First-principles data

Compound & Case & Method & Remark & Oxygen 1s ionisation energy referred to the adsorbate-free surface's vacuum level after calibration against a single measured line [eV] & O 1s relative binding energy (substrate line set to zero) [eV] \\
\hline
silanol-terminated SiO$_{2}$ (α-cristobalite, (101) face) with 4.9 single ≡Si–OH sites per nm² & O atom (in C4H12NO3Si; bonded to 2 O) of the adsorbed product of the step O-SiMe2(NMe2)* + O3 → O-SiMe2(NMeCH2-OOOH)* (earlier: SiMe2(NMe2)2 binds at O-H and loses NMe2 as HNMe2), coverage 0.61 per nm² & PBEsol ΔSCF on r²SCAN+rVV10 geometries & its lab check passed, but had no case like this; the product may have lower forms; less sure, as electrons probably drifted into a level that the hole pulls down & 540.87 & 2.93 \\
bare α-Al2O3(0001) & surface O atom (bonded to 2 Al, and to Si of the adsorbate; 0.3 Å above the adsorbate-free surface's top heavy atom) beside intact adsorbed SiH2(NHtBu)2, coverage 0.73 per nm² & PBEsol ΔSCF on r²SCAN+rVV10 geometries & its lab check passed, but had no case like this; partly dissociated, with a bond stretched by over 18%; a bond of the surface opens & 536.77 & 1.31 \\